Calculated properties

- T-phase (P4mm) PbTiO3 (001) layer between two grounded Pt (001) contacts, 17 cation planes thick, ending in TiO2, fcc Pt strained to fit the film, abrupt single-domain model, with Nb in place of all the outermost cations at its top interface, polarized away from the top interface: TASK on r2SCAN+rVV10 geometries (remark: not checked against measurements) top-contact Schottky barrier for electrons minus that of the stoichiometric contact -0.50 eV
- the gas-phase dissociation FeH2 → FeH + H: r2SCAN-D4//ωB97X-D3(BJ) (remark: not checked against measurements) 0 K bond dissociation energy 2.65 eV
- m-hafnium dioxide, Si_Hf–O_i pair, charge 0, at a 4-fold site of O, C1 symmetry, atom: the defect's Si, with 5 O as neighbours: DFT (r2SCAN) on-site IFC along the stiffest principal axis (rest of the lattice fixed) 33.4 eV/Å², second-largest eigenvalue of the single-atom Hessian (all other atoms frozen) 28.9 eV/Å², on-site force constant along the softest direction (all other atoms fixed) 23.5 eV/Å²
- bare RuAl(110) surface, surface Ru atom (bonded to 6 Al and 4 Ru, and to N of the adsorbate; 0.1 Å above the adsorbate-free surface's top heavy atom; one of 2 alike) beside intact adsorbed N2H4, surface coverage 1.00 nm⁻²: r2SCAN ΔSCF on r2SCAN+rVV10 geometries (remark: its lab check passed, but had no case like this; its calibration, in a metal, may not carry over) Ru 3d5/2 core-electron binding energy (CEBE) from EF on a scale anchored to one measured line 278.88 eV
- a-Al2O3 with an OH site density of 7.2 sites/nm², reaction O-H* + MoO2Cl2 → O-MoO2Cl* + HCl at a full inhibitor layer of iodoethane (bound by EtI + H* → C2H5* + HI; 4.5 per nm²), less one molecule per cell,, supercell area of 1.11 nm²: ωB97M-V//r2SCAN+rVV10 (remark: not checked against measurements; one patch of a glass that a learned potential made; the slab has a lower form) ETS relative to the separated reactants -0.40 eV, activation barrier from the adsorbed state 0.83 eV, energy change of reaction from isolated reactants to adsorbed products -0.90 eV, ΔE_rxn (separated reactants → separated products) -0.57 eV
- zinc blende ZnO, unstrained: r2SCAN+rVV10 (remark: the same calculation in HSE06 missed its lab check) calculated E_gap 1.10 eV
- amorphous Ta2O5 with 4.7 OH per nm², MoO2Cl2 adsorbed on a full inhibitor layer of (dimethylamino)trimethylsilane (bound by SiMe3(NMe2) + H* → SiC3H9* + C2H7N; 3.9 per nm²), less one molecule per cell,, 1.27 nm² cell: transition-state theory on r2SCAN+rVV10 (remark: not checked against measurements; one patch of a glass that a learned potential made; the slab has a lower form; with estimated vibrations) Arrhenius activation energy for molecular desorption (400 °C) 0.80 eV, log₁₀ of the Arrhenius prefactor for desorption of the intact molecule, in s⁻¹, at 400 °C 17.5, common logarithm of k_des in s⁻¹ for the molecularly adsorbed species leaving intact at 250 °C 9.8, common logarithm of k_des in s⁻¹ for the molecularly adsorbed species leaving intact at 400 °C 11.5, common logarithm of k_des in s⁻¹ for the molecularly adsorbed species leaving intact at 550 °C 12.6
- S substituting for Sc at the Σ3 (112)[1-10] symmetric tilt grain boundary in L12 Al3Sc, 0.61 solute atoms/nm²: PBEsol + Landauer transport (remark: the same calculation in r2SCAN missed its lab check on pure metals' clean boundaries; may not be converged) solute-induced increase in specific grain boundary resistance 0.050 fΩ m², ASR (area-specific resistance) 1.79 fΩ m², average reflection probability R 50.3 %, area-normalised Landauer conductance, G/A 0.2809 ×10¹⁵ S/m²
- bare C54-TiSi2(001), reaction MoO2(acac)2 → MoO(acac)2* + O* (with further changes of bonds; MoO2(acac)2 = bis(acetylacetonato)dioxomolybdenum), 1.57 nm² cell, gas at 10 Pa: transition-state theory on rev-vdW-DF2//r2SCAN+rVV10 (remark: this method missed its lab check on sticking probabilities; a higher saddle may lie on the way; includes a rearrangement of the surface; its electronic state is in doubt; other bonds change too; the slab has a lower form) common logarithm of the net per-site reaction rate in s⁻¹ at 150 °C, competition from other reactions ignored 4.2, common logarithm of the net per-site reaction rate in s⁻¹ at 250 °C, competition from other reactions ignored 4.1, common logarithm of the net per-site reaction rate in s⁻¹ at 350 °C, competition from other reactions ignored 4.1, common logarithm of the net per-site reaction rate in s⁻¹ at 450 °C, competition from other reactions ignored 4.0
- the second transition state in the aqueous cleavage of the Zn-O bond of Zn(OH)(H2O)2-OZn(OH)(H2O)2 (a cluster model of an oxide of In, Ga, Zn or Sn, such as IGZO or ITO) by HO2⁻ (keeping its O-O bond), 3 further explicit waters, etchant at 1 mol/L, a path on which the metal first binds the new group; at this point: Zn-O breaks: ωB97M-V/SMD//B3LYP-D4 IAO partial charge of the central Zn 1.53 e, net atomic charge of the leaving O from IAO population analysis -1.10 e
- bare Mo(110) versus amorphous SiO2 with 4.1 OH per nm², initial uptake of MoO2Br2 after the inhibitor (dimethylamino)trimethylsilane (100 Pa; a full layer wherever it stays), precursor at 10 Pa: transition-state theory on optB88-vdW//r2SCAN+rVV10 (no better than guessing on published processes) (remark: r2SCAN+rVV10 missed its lab check on sticking probabilities; first steps on ideal surfaces, not a film's selectivity; one patch of a glass that a learned potential made; the slab has a lower form; this approach missed its lab check on selectivity; uptake on Mo(110) may be too high) orders of magnitude by which uptake on Mo(110) is faster than on SiO2 at 250 °C 13.2
- elementary step *Rh(PF3)2 + *AlH3Cl → *RhH(PF3)2 + *AlH2Cl on the Rh(111) surface: RPBE//rev-vdW-DF2 (remark: this method puts whole depositions too far uphill; a bond is so stretched that an adsorbate may be little more than its pieces; a ligand is bound by another atom than usual) reaction energy with each species adsorbed separately 0.02 eV
- interstitial H near the interface between nitrided SiO2 and the polar faces of 4H-SiC, 4.9 Å into the 4H-SiC from interface 1, the Si face, (0001), of 4H-SiC against nitrided SiO2, bonded to 1 C + 1 Si at charge +1, bonded to 2 Si at charge -1: DFT (r2SCAN) (remark: one site in one model; shallow levels aren't counted; its depth differs with its charge) stable charge state q at EF = EV (4H-SiC) 1 e, stable charge q for a Fermi energy at the 4H-SiC conduction-band edge -1 e
- the gas-phase dissociative electron attachment e⁻ + InMe2(CH2SiMe3) → InMe2⁻ + CH2SiMe3: PBE0-D3(BJ)//ωB97X-D3(BJ) (remark: not checked against measurements) thermochemical onset at 0 K 1.51 eV
- gaseous SnMe3F⁻, doublet, anion of: fluorotrimethyltin: ωB97X-D3(BJ) (remark: the ion is at best metastable) net Hirshfeld charge on the Sn atom 0.25 e, lowest Hirshfeld charge on a single methyl ligand -0.30 e, highest Hirshfeld charge on any one methyl ligand -0.25 e, net Hirshfeld charge on the F atom -0.45 e, Sn Hirshfeld spin population 0.60, lowest methyl ligand spin population (Hirshfeld) 0.03
- monoclinic Al7GaN8 (Cm), point defect B_N, at the 4b lattice site of an ordered alloy, surrounded by 3 aluminum and 1 gallium atoms averaging 1.90 Å from the site: hybrid DFT (HSE06) (remark: this charge state isn't settled) shortest B–N bond length, q = +4 1.49 angstrom, off-centre displacement of the B atom at charge +4 2.49 angstrom, shortest B–N bond length, q = +2 1.53 angstrom, off-centre displacement of the B atom at charge +2 1.91 angstrom, shortest B–Ga bond length, q = +1 2.09 angstrom, off-centre displacement of the B atom at charge +1 0.04 angstrom
- free-standing monolayer h-BN with a single B vacancy whose 3 rim atoms are replaced by O, 71-atom supercell of the sheet: r2SCAN+rVV10 HOMO level (vacuum level = 0) -6.14 eV, ε_LUMO relative to E_vac -0.83 eV
- (20-25) symmetric tilt grain boundary about the [1-210] axis in hcp Os: r2SCAN + Landauer transport (remark: this method missed its lab check; a lower structure may exist; may depend on the cell's size; may not be converged) ASR (area-specific resistance) 0.823 fΩ m², average reflection probability R 54.9 %, area-normalised Landauer conductance, G/A 0.6663 ×10¹⁵ S/m²
- perovskite-type SrTiO3 in which scandium replaces 1 of the titanium atoms and fluorine replaces 1 of the oxygen atoms in 4 formula units, cell relaxed to zero stress, most favorable configuration found, in space group Pm: DFT-LDA (remark: not checked against measurements) calculated E_gap 1.94 eV
- Al-terminated Al3Ti(110) with one Ti atom 4.0 Å below the surface replaced by As, As moves off-site on relaxation: BEEF-vdW on rescaled rev-vdW-DF2 geometries (remark: the same calculation in rev-vdW-DF2 missed its lab check on pure metals) E_subst for As replacing Ti, with μ(As) = E(AsH3, gas) − (3/2)E(H2, gas) and μ(Ti) = E(solid Ti) per atom 1.22 eV
- intermediate of the gas-phase reaction SiCl3(CH2CH2CH3) + Si(NH2)4 → SiCl2(NH2)(CH2CH2CH3) + SiCl(NH2)3, singlet, whose only reacting bonds are the old Si-N and the new Si-N, off the path; second reactant: a molecular model of an amino group; surface modeled: silicon nitride: ωB97X-D3(BJ) relative entropy at 298 K and 1 bar (vs. separated reactants) -175.8 J/(mol K), length of the extra chlorine-hydrogen bond connecting the two reaction partners 1.78 angstrom, Mayer bond order (MBO) of the additional Cl–H bond linking the reactants 0.43, sum of Hirshfeld charges on the atoms of the first reactant -0.25 e
- gaseous CoF2Cl⁺, sextet, cation of: chlorodifluorocobalt: ωB97X-D3(BJ) (remark: a ground state's spin is unsure) central atom–ligand distance d(Co–F) 1.677 angstrom, distance between Co and Cl 2.406 angstrom, minimum bond angle θ(Cl–Co–F) 101 °, θ_max(Cl–Co–F) 102 °, θ_F-Co-F 157 °
- adsorption layer of NO on the (210) facet of HfSi (silicon termination, cell edges b < c < a), A = 1.07 nm²: RPBE//rev-vdW-DF2 (remark: not checked against measurements; the surface itself rearranges) average adsorption energy per adsorbate at a coverage of 11.2 nm⁻² (negative if bound) -1.30 eV
- tetragonal Al3Ru2 (I4/mmm): rev-vdW-DF2 enthalpy of formation at 298 K (harmonic approximation) -0.667 eV atom⁻¹